1. amorphous SiO₂ with 4.1 OH/nm², band of the O-H stretch of hydrogen-bonded OH bonded to Si (the higher in wavenumber of 2 such; one mode per cell) at the reacting site before the step O-H* + SiMe3(OEt) → O-SiMe2(OEt)* + CH4, 1.5 nm² cell: rev-vdW-DF2 (remark: such values missed their lab check in r2SCAN+rVV10; one small patch, and a learned potential made the glass) harmonic wavenumber 3445 cm-1
2. OH-covered monoclinic HfO₂(1̄11) (2.3 terminal OH nm⁻², 2.3 bridging OH nm⁻²), band of the O-H stretch of hydrogen-bonded OH bonded to two Hf (the higher in wavenumber of 2 such; one mode per cell) at the reacting site after the step O-H* + Si2Cl6 → O-Si(SiCl3)Cl2* + HCl (SiCl3 = trichlorosilyl), 1.3 nm² cell: PBEsol (remark: such values missed their lab check in r2SCAN+rVV10; the product may have lower forms) harmonic wavenumber 3179 cm-1